DFT results

The (11-20) facet of rhombohedral MgScPd$_4$Sn$_2$ (R-3m) (thickness t = 11.4 Å) was studied in PBEsol, where its surface energy equals 1.2 J/m².

The (100) facet of tetragonal Ti$_6$C$_2$N (P4$_2$/mnm) (thickness t = 9.9 Å) was studied in r²SCAN, where its surface energy equals 2.9 J/m².

The (11-20) facet of trigonal Ba$_2$In$_6$Sn (P-3m1) (thickness t = 13.5 Å) was studied in r2SCAN+SOC (remark: doubtful: it includes the strain energy of another functional's geometry), where its surface energy equals 0.5 J/m².

The (100) facet of tetragonal MoIr$_2$Co (I4/mmm) (thickness t = 5.7 Å) was studied in r²SCAN, where its surface energy equals 3.3 J/m².

The (100) facet of monoclinic CoCuAl (P2$_1$/m) (thickness t = 7.7 Å) was studied in HSE06 (remark: doubtful: it includes the strain energy of another functional's geometry), where its surface energy equals 1.8 J/m².

Within HSE06, the (100) facet of monoclinic ZrPd$_6$Au$_2$ (C2/m) (thickness t = 8.4 Å) (remark: doubtful: it includes the strain energy of another functional's geometry) is found to have a surface energy of 1.5 J/m².

The (101) facet of tetragonal AgCu$_9$ (P4/mmm) (thickness t = 7.7 Å) was studied in SevenNet-l3i5 (machine-learned potential), where its surface energy equals 1.4 J/m².

Within PBEsol, the (001) facet of monoclinic Fe$_2$PdNi$_6$ (C2/m) (thickness t = 7.1 Å) is found to have a surface energy of 2.9 J/m².

Within HSE06, the (100) facet of tetragonal CaCoSi (P4/nmm) (thickness t = 5.8 Å) (remark: doubtful: it includes the strain energy of another functional's geometry) is found to have a surface energy of 1.4 J/m².

The (110) facet of tetragonal Y$_5$ScAl$_4$ (P4/mmm) (thickness t = 10.1 Å) was studied in BEEF-vdW (remark: doubtful: it includes the strain energy of another functional's geometry), where its surface energy equals 1.2 J/m².

Within PBEsol, the (11-20) facet of trigonal TiNbMo (P3m1) (thickness t = 4.5 Å) is found to have a surface energy of 2.4 J/m².

The (110) facet of tetragonal Y$_3$Ru$_2$Au (P4/mmm) (thickness t = 12.0 Å) was studied in LDA (remark: doubtful: it includes the strain energy of another functional's geometry), where its surface energy equals 1.7 J/m².

Within r2SCAN+SOC, the (0001) facet of rhombohedral Sc$_4$Ir$_2$Si (R-3m) (thickness t = 14.6 Å) (remark: doubtful: it includes the strain energy of another functional's geometry) is found to have a surface energy of 1.1 J/m².

Within EAM (force field), the (101) facet of tetragonal Ta$_4$FePt (P4/mcc) (thickness t = 5.9 Å) is found to have a surface energy of 2.2 J/m².

Within optPBE-vdW, the (100) facet of tetragonal HfTi$_2$Ge$_2$ (P4/mbm) (thickness t = 10.4 Å) (remark: doubtful: it includes the strain energy of another functional's geometry) is found to have a surface energy of 2.2 J/m².

Within r2SCAN+D3(BJ)-ATM, the (100) facet of tetragonal Ba$_4$SbTe$_2$Cl (I4/mmm) (thickness t = 6.9 Å) is found to have a surface energy of 0.4 J/m².

Within r²SCAN, the (100) surface of NpPd2Ge2 (I4/mmm) (6.2 Å film) (remark: doubtful: it includes the strain energy of another functional's geometry) is found to have a surface energy of 1.3 J/m².

Within r²SCAN, the (10-10) surface of ScNiSn (P-62m) (18.5 Å film) is found to have a surface energy of 1.6 J/m².

Within HISS, the (100) surface of YTi2Co2 (I4/mmm) (16.4 Å film) (remark: doubtful: it includes the strain energy of another functional's geometry) is found to have a surface energy of 1.8 J/m².

The (010) surface of MgBeSe2 (Cm) (7.7 Å film) was studied in PET-MAD-S 1.6+D3(BJ) (machine-learned potential), where its surface energy equals 0.6 J/m².

The (100) facet of tetragonal Pb$_3$Sn$_2$SeTe$_4$ (I4/mmm) (thickness t = 6.7 Å) was studied in HISS (remark: doubtful: it includes the strain energy of another functional's geometry), where its surface energy equals 0.5 J/m².

The (010) facet of monoclinic Ga$_4$NP$_2$As (Cm) (thickness t = 9.3 Å) was studied in PET-OMAD-S (machine-learned potential), where its surface energy equals 0.7 J/m².

Within HSE06, the (100) facet of tetragonal V$_4$N$_3$ (I4/mmm) (thickness t = 8.1 Å) (remark: doubtful: it includes the strain energy of another functional's geometry) is found to have a surface energy of 1.4 J/m².

The (10-10) surface of Mg3IrCu2 (P-3m1) (11.4 Å film) was studied in HSE06 (remark: doubtful: it includes the strain energy of another functional's geometry), where its surface energy equals 1.5 J/m².